With HSE06 with spin–orbit coupling, we obtain for Si1−xGex (x = 0.875)/Al0.375Ga0.625As0.5625P0.4375, (110) orientation, at the in-plane lattice constant of Ge an Ev(Si0.125Ge0.875) - Ev(Al0.375Ga0.625As0.5625P0.4375) of 0.891 eV, a theoretical Eg(Si0.125Ge0.875) of 0.767 eV and a theoretical Eg(Al0.375Ga0.625As0.5625P0.4375) of 1.966 eV.
With HSE06 with spin–orbit coupling, we obtain for Ge/AlxGa1−xAs (x = 0.6875), (110) orientation, at the in-plane lattice constant of Ge an Ev(Ge) - Ev(Al0.6875Ga0.3125As) of 1.043 eV, a theoretical Eg(Ge) of 0.716 eV and a theoretical Eg(Al0.6875Ga0.3125As) of 1.948 eV.
Calculations on AlxGa1−xN (x = 0.0625)/AlxGa1−xN (x = 0.25), (0001) orientation, at the in-plane lattice constant of Al0.0625Ga0.9375N with HSE06 with spin–orbit coupling (remark: this method failed a lab check: barrier for holes) yield an Ev(Al0.0625Ga0.9375N) - Ev(Al0.25Ga0.75N) of 0.139 eV.
Calculations on In0.1875Al0.625Ga0.1875N/AlxGa1−xN (x = 0.5625), (0001) orientation, at the in-plane lattice constant of GaN with HSE06 with spin–orbit coupling (remark: this method failed a lab check: barrier for holes) yield an Ev(In0.1875Al0.625Ga0.1875N) - Ev(Al0.5625Ga0.4375N) of 0.057 eV.
With a dielectric-dependent hybrid with spin–orbit coupling, we obtain for SrTixGe1−xO3 (x = 0.5)/LaGaxSc1−xO3 (x = 0.75), (001) orientation, at the in-plane lattice constant of SrTi0.5Ge0.5O3 an Ev(SrTi0.5Ge0.5O3) - Ev(LaGa0.75Sc0.25O3) of 0.081 eV, a theoretical Eg(SrTi0.5Ge0.5O3) of 4.756 eV and a theoretical Eg(LaGa0.75Sc0.25O3) of 6.655 eV.
Calculations on Ge/Hg0.0625Mg0.9375S0.5625Se0.4375 on Ge(110) with HSE06 with spin–orbit coupling yield an Ev(Ge) - Ev(Hg0.0625Mg0.9375S0.5625Se0.4375) of 2.411 eV, a theoretical Eg(Ge) of 0.716 eV and a theoretical Eg(Hg0.0625Mg0.9375S0.5625Se0.4375) of 3.347 eV.
With a dielectric-dependent hybrid with spin–orbit coupling, we obtain for β-Al0.75Ga1.25O3/β-Ga2O3 on β-Al0.5Ga1.5O3(001) (remark: this method failed a lab check: barrier for holes) an Ev(β-Al0.75Ga1.25O3) - Ev(β-Ga2O3) of -0.052 eV.
Calculations on AgTaO3/PbZrxTi1−xO3 (x = 0.25), (001) orientation, at the in-plane lattice constant of SrTiO3 with a dielectric-dependent hybrid with spin–orbit coupling yield an Ev(AgTaO3) - Ev(PbZr0.25Ti0.75O3) of -0.577 eV, a theoretical Eg(AgTaO3) of 3.285 eV and a theoretical Eg(PbZr0.25Ti0.75O3) of 2.437 eV.